Computed values

When monoclinic bismuth indium tin selenide (Bi3InSn2Se8) [C2/m, no. 12] is calculated with r2SCAN+rVV10, the 6s orbital population per Bi atom (occupied states) is 2.0, the DOS-weighted average of E − E_VBM over occupied Bi 6s states is -10.70 eV, the 6p orbital population per Bi atom (occupied states) is 2.3, the 5s orbital population per In atom (occupied states) is 1.0, the DOS-weighted average of E − E_VBM over occupied In 5s states is -5.94 eV and the 5p orbital population per In atom (occupied states) is 1.6.